| formula | space group | experiment | method | remark | result |
|---|---|---|---|---|---|
| chalcopyrite CuAlTe2 | - | band gap = 2.06 eV | CAM-B3LYP | - | calculated largest eigenvalue gap in the neighborhood of the Fermi level 4.873 eV; calculated energy gap between occupied and unoccupied states 4.873 eV |
| Cs2TlTiCl6 | R-3 | - | HSE06 | doubtful | calculated largest eigenvalue gap in the neighborhood of the Fermi level 2.716 eV |